First-principles data

geminal-silanol-terminated α-quartz SiO₂(0001) (9.7 OH nm⁻²), etch step (*O)SiF3 + H(g) → *OH + SiF3(g) (H• breaking the last Si-O back bond, from the O side; once the site has reacted with 1 HF), 1.44 nm² surface cell by r2SCAN+rVV10 (remark: not checked against measurements) → relative energy of the separated products (separated reactants = 0) 0.81 eV